First-principles data

We ran PBEsol (partly with r2SCAN force constants) + T-matrix and Boltzmann transport on Fe at an interstitial site in 3C-carborundum (F$\bar{4}$3m) (charge +2, no free-carrier scattering, 1e20 defects/cm³) (remark: the same calculation in r2SCAN missed its lab check on dopants that give free carriers; the defect's scattering is probably a little low; may not be converged in the phonon mesh) and found that its lattice thermal conductivity at 300 K (free paths limited by boundaries to 20 nm) is 28.5 W/(m K), its lattice thermal conductivity at 300 K (free paths limited by boundaries to 100 nm) is 63.7 W/(m K) and its lattice thermal conductivity at 300 K (free paths limited by boundaries to 1000 nm) is 120 W/(m K).